Calculated properties

Crystal & Symmetry & Case & lab value & Method & Remark & Electron band mass [mₑ] \\
\hline
AlNaSi$_{2}$N$_{4}$ & I$\bar{4}$, no. 82 & - & - & DFT-PBE & - & 0.76 \\
alpha-cesium lead bromide & - & - & - & DFT-PBE & - & 0.22 \\
BiSbSe$_{3}$ & - & freestanding sheet, biaxial in-plane strain ε = +1.2% & - & DFT (LDA) & - & 0.11 \\
β-silicon nitride & - & +1.6% [0001] uniaxial strain & Si3N4 (amorphous): electron mass 0.5 m_e (film, approximate value) & GFN1-xTB (tight binding) & - & 1.34 \\
Ga$_{3}$In$_{4}$BN$_{8}$ & Pm, no. 6 & - & - & RPBE & - & 0.08 \\
Pb2ZrSnO6 & Pmm2 & - & - & DFT-PBEsol & - & 0.46 \\
Mo4Se7S & - & sheet & - & DFT-PBE & - & 0.65 \\
SnHfSi2O8 & Imm2 & at 5 GPa & - & DFT-PBEsol & - & 0.34 \\
PbGeBr2I2 & R-3m & - & - & optB88-vdW & - & 0.45 \\
TiSiC$_{2}$ & Cm, no. 8 & ε$_{biax}$ = +0.8% in the (001) plane & - & DFT (r2SCAN) & doubtful & 5.38 \\
Ti$_{2}$SrBa$_{3}$O$_{8}$ & Amm2, no. 38 & constrained to the Ba$_{3}$SrZr$_{2}$O$_{8}$ lattice & - & DFT-PBE & doubtful & 0.76 \\
TlCu2TaS4 & Ama2 & +2.4% biaxial strain in the (001) plane, other dimensions held & - & DFT-PBEsol & - & 0.86 \\
Cs3ZnBr5 & I4/mcm, #140 & -1.5% biaxial strain in the (001) plane & - & DFT (r2SCAN) & - & 0.41 \\
Cr$_{2}$InAgO$_{8}$ & I$\bar{4}$, no. 82 & - & - & DFT-PBE & doubtful & 1.02 \\
TiZrSn$_{2}$O$_{6}$ & P4/mmm, no. 123 & - & - & LDA+U & doubtful & 0.88 \\
NbLaBa$_{2}$O$_{6}$ & C2/m, no. 12 & - & - & RPBE & - & 0.78 \\